DFT results

Compound, Symmetry, System, lab value, Method, Workfunction [eV]
FeGa5Ru4, P4/mmm, "(101) slab, 11.7 Å thick layer", -, N12, 3.81
Pt2ScSrZn, I-4m2, "(100) slab, 4.2 Å thick layer", -, r2SCAN+SOC, 3.24
NbO-type tungsten mononitride, -, "(110) slab, 3.9 Å thick layer", WN (phase not stated): work function = 5 eV, rMS-RPBEl, 3.59
AlCo2Ni, I-4m2, "(100) slab, 3.6 Å thick layer", -, DFT (LDA), 4.79